compound & space group & functional & remark & total magnetic moment per atom [Bohr magnetons per atom] \\
\hline
Bi2CoAlO6 & R3 & r²SCAN+U & - & 0.00 \\
orthorhombic BaKI3 & Pnma & r²SCAN+rVV10 & - & 0.00 \\
monoclinic BeKAs & C2/m & hybrid DFT (HSE06) & - & 0.00 \\
tetragonal Ga2Mg2Ca & I4/mmm & DFT (r2SCAN) & - & 0.00 \\
rhombohedral GaIr2Li5Si2 & R-3m & DFT (r2SCAN) & - & 0.00 \\
cubic AlLiRb2F6 & Fm-3m & DFT (PBEsol) & - & 0.00 \\
hexagonal TcZrP & P-62m & DFT (r2SCAN) & - & 0.00 \\
tetragonal AgTbS2 & P-421m & DFT (r2SCAN) & 4f moments left out & 0.00 \\